| formula | space group | case | method | remark | result |
|---|---|---|---|---|---|
| NbMoSeSTe2 | P3m1, No. 156 | - | PBEsol+SOC | - | density of states within about 0.2 eV of the Fermi level 0.609 states/eV per atom |
| AuTe2I | Pmma, No. 51 | (001) plane strained biaxially by +1.2% | DFT-PBE | doubtful | density of states within about 0.2 eV of the Fermi level 0.129 states/eV per atom |
| NiAs-type TiSb | P63/mmc | +3% uniaxial strain along [0001] | SCAN | - | density of states within about 0.2 eV of the Fermi level 0.886 states/eV per atom; mean Fermi velocity 2.752 10⁵ m/s |
| CuCrNI | R3m, No. 160 | - | r2SCAN+rVV10 | not the ground state | density of states within about 0.2 eV of the Fermi level 0.457 states/eV per atom; mean Fermi velocity 2.860 10⁵ m/s; spin polarisation near the Fermi level 72.43 %; largest spin moment on one atom 3.281 μB |
| ordered Ta0.5Nb0.5C | P4/mmm, No. 123 | -0.75% uniaxial deformation along [110] | WC | - | density of states within about 0.2 eV of the Fermi level 0.336 states/eV per atom; mean Fermi velocity 8.603 10⁵ m/s; energy relative to the unstrained cell 1.058 meV/atom; uniaxial stress, positive in tension -4.604 GPa |
| rock salt lutetium monobismuthide | - | +0.8% uniaxial deformation along [111] | WC | - | density of states within about 0.2 eV of the Fermi level 0.151 states/eV per atom; mean Fermi velocity 7.786 10⁵ m/s; energy relative to the unstrained cell 0.370 meV/atom; uniaxial stress, positive in tension 0.510 GPa |
| Zn3TlPAs2 | P-6m2 | +0.5% biaxial strain in the (0001) plane | DFT-PBEsol | - | density of states within about 0.2 eV of the Fermi level 0.480 states/eV per atom; energy relative to the unstrained cell 0.420 meV/atom |
| Co2OS | P-6m2, No. 187 | 5 GPa | DFT-PBE | doubtful | density of states within about 0.2 eV of the Fermi level 0.594 states/eV per atom |
| Ta2TiNbV2C4 | Pm | - | DFT-PBE | - | density of states within about 0.2 eV of the Fermi level 0.272 states/eV per atom |
| SrAuMnAs2 | I-4m2, No. 119 | shear strain of +5.4% between the [001] and [100] directions | DFT-PBEsol | - | density of states within about 0.2 eV of the Fermi level 0.272 states/eV per atom; spin polarisation near the Fermi level 47.67 %; largest spin moment on one atom 3.673 μB; energy relative to the unstrained cell 2.585 meV/atom; shear stress 0.798 GPa |
| TiPdSi2 | P21/m, No. 11 | shear strain of +1.2% between the [001] and [010] directions | DFT-PBE | - | density of states within about 0.2 eV of the Fermi level 0.329 states/eV per atom |
| Li2TiTeO6 | Pmm2, No. 25 | - | revPBE | - | density of states within about 0.2 eV of the Fermi level 0.082 states/eV per atom |